Calculated properties

crystal  symmetry  system  experimental value  method  remark  result
Ga<sub>6</sub>P<sub>3</sub>Sb<sub>2</sub>As  Pm  -  -  MACE-MPA-0 (machine-learned potential)  -  bulk modulus K 62 GPa
MnFePBr  Pmm2  two-dimensional (2D) nanosheet, 4-layer stack  -  rVV10  -  average nearest-neighbor distance ⟨d<sub>NN</sub>⟩ 2.343 Å; vertical height h between the lowest and highest atoms 20.84 Å; mean layer spacing 5.863 Å
ordered AlSe<sub>0.75</sub>S<sub>0.25</sub>  P3m1  neutral Al self-interstitial, 32-atom host supercell  -  DFT (LDA)  doubtful  total magnetic moment per cell 0.261 μ_B; largest local spin magnetic moment μ<sub>spin</sub> 0.013 μ_B
(11-20) TiMoC surface  P3m1  4.5 Å slab  -  DFT-PBEsol  -  work function 3.60 eV
(11-20) CuSi<sub>2</sub>P<sub>3</sub> surface  P3m1  7.5 Å slab  -  PET-MAD-S 1.6 (machine-learned potential)  -  surface formation energy 0.62 J/m²
BiSb<sub>3</sub>S<sub>2</sub>Te<sub>4</sub>  Cm  Pb atom occupying a Sb lattice site (site 3 of 3), substitution level 1/9  -  vdW-DF-cx  doubtful  total magnetic moment per cell 0.147 μ_B; largest local spin magnetic moment μ<sub>spin</sub> 0.014 μ_B
LaFeSi  P4/nmm  -  a = 4.062, c = 7.179 Å (PbFCl type)  DFT-PBEsol  -  a-axis lattice constant 4.046 Å; unit cell dimension c 7.023 Å
ordered Hf<sub>0.5</sub>Ti<sub>0.5</sub>NCl  P2<sub>1</sub>/m  -  -  PBE+D3(BJ)  -  formation energy per atom -1.74 eV per atom
InGaO3  -  (100) film, about 13 Å thick (on the ordered crystal's own axes)  -  DFT (r2SCAN)  -  E<sub>vac</sub> − E<sub>VBM</sub> 7.02 eV
CoPdSi2  P21/m  (010) surface, 9.9 Å film  -  DFT-PBE  -  average nearest-neighbor distance ⟨d<sub>NN</sub>⟩ 2.277 Å; film thickness t from the outermost nuclear positions 8.146 Å; shortest interatomic distance 2.184 Å
ordered NbMoSe<sub>1.5</sub>S<sub>1.5</sub>  Pm  -  -  DFT-PBE  -  volume per atom 18.7 A^3/atom
TaTi3O8  Pmmm  -  -  LAK  doubtful: it includes the strain energy of another functional's geometry  formation energy per atom -3.30 eV per atom
(110) B2 NiMn surface  Pm-3m  10.1 Å slab  -  revPBE  -  magnetic moment 2.17 μB/atom
NbWMo  Fmm2  (010) surface, 9.0 Å film  -  PET-OMAD-S (machine-learned potential)  -  surface formation energy 2.89 J/m²
(11-20) 1H-CaAlSi surface  -  12.6 Å slab  -  DFT-PBEsol  doubtful: it includes the strain energy of another functional's geometry  surface formation energy 1.13 J/m²
(10-11) Al<sub>3</sub>Ni<sub>2</sub> surface  R-3m  9.5 Å slab  -  PET-OMat-S (machine-learned potential)  -  surface formation energy 1.36 J/m²
(110) ScHfCu<sub>2</sub> surface  P4/mmm  4.5 Å slab  -  DFT (r2SCAN)  -  work function 3.75 eV
(010) FeCoB surface  Ima2  10.0 Å slab  -  DFT-PBEsol  -  magnetic moment 1.03 μB/atom
rhombohedral germanium selenide  -  two-dimensional (2D) nanosheet, 1-layer-thick film  -  DFT (LDA)  -  cleaving energy 0.58 J/m²
ordered In<sub>0.2</sub>Ga<sub>0.8</sub>As<sub>0.6</sub>Sb<sub>0.4</sub>  Cm  -  -  DFT-PBEsol  -  a-axis lattice constant 13.90 Å; lattice parameter b 4.201 Å; unit cell dimension c 10.28 Å; volumetric mass density 5.478 g/cm^3; average nearest-neighbor distance ⟨d<sub>NN</sub>⟩ 2.520 Å; lattice angle β of the conventional cell 119.4 degrees
(110) zinc-blende Si<sub>0.5</sub>Ge<sub>0.5</sub> surface  -  hydrogen-terminated film, 17.8 Å thick  -  DFT (LDA)  -  E<sub>vac</sub> − E<sub>VBM</sub> 4.50 eV
LaCl3  -  (0001) film, about 9 Å thick  -  DFT-PBE  -  electron affinity χ 3.57 eV
TaSSe  P3m1  neutral Ta vacancy (site 4 of 4), 36-atom cell  -  PBE+D3(BJ)  -  mean outward displacement of first-shell atoms from the defect site 0.491 Å; largest displacement magnitude among host-lattice atoms 1.453 Å
HfSSe  P3m1  Te atom occupying a S lattice site (site 3 of 3), substitution level 1/12  -  DFT (LDA)  -  calculated electronic gap between occupied and empty levels 0.147 eV